Computed values

Task: estimate the r²SCAN result for InLu3S6 (space group R3).
Answer: conduction-band effective mass 0.78 m₀

Q: What does r²SCAN give for Pb2K2Se3 (space group C2/m)?
A: The conduction-band effective mass is 0.68 m₀.

Q: What does r²SCAN give for LiAgPbF6 (space group P312)?
A: The conduction-band effective mass is 0.77 m₀.

Q: What does DFT-LDA give for KCd2InTe4 (space group I-42m)?
A: The conduction-band effective mass is 0.08 m₀.

Q: What does r²SCAN give for GaSc5N6 (space group P2/m)?
A: The conduction-band effective mass is 0.28 m₀.

Task: estimate the GGA-PBEsol result for CsSnTe3 (space group P-1).
Answer: conduction-band effective mass 0.57 m₀

Q: What does mTASK give for SnAl2Se (space group I-42d)?
A: The conduction-band effective mass is 0.35 m₀.

Q: What does SCAN give for NaGeAs (space group R3m)?
A: The conduction-band effective mass is 0.26 m₀.

Task: estimate the GLLB-SC result for SrAsH (space group R3m).
Answer: conduction-band effective mass 0.41 m₀

Q: What does GGA-PBEsol give for Li2RbF3 (space group Immm)?
A: The conduction-band effective mass is 0.56 m₀.

Q: What does HSE give for Ca5Sr3N4F4 (space group Cm)?
A: The conduction-band effective mass is 0.40 m₀.

Q: What does EV93 give for Mg6TeS5 (space group Pm)?
A: The conduction-band effective mass is 0.30 m₀.

Q: What does TASK give for AgInAt4 (space group I-4)?
A: The conduction-band effective mass is 0.49 m₀.

Task: estimate the r2SCAN+D3(BJ)-ATM result for BaHfS3 (barium hafnium sulfide) (space group R-3c).
Answer: conduction-band effective mass 0.33 m₀

Task: estimate the r²SCAN result for Mg2Cd2Zn2SeS5 (space group P1).
Answer: conduction-band effective mass 0.21 m₀

Q: What does r2SCAN+D3(BJ) give for ScAs3S6 (space group R3m)?
A: The conduction-band effective mass is 0.25 m₀.